reaction Al(CH3CH(CH2)CH3)(CH3O)* → Al(CH3O)* + CH3CH(CH2)CH3* on Al-terminated D023-ZrAl3(110) / rev-vdW-DF2 / length of the breaking Al-C bond in the transition state: 2.54 Å / abs(ν_imag) at the TS, rigid slab: 40 cm⁻¹ / Bader charge on the adsorbate in the transition state (net): -0.76 e / zero-point energy correction to the forward activation energy: -0.04 eV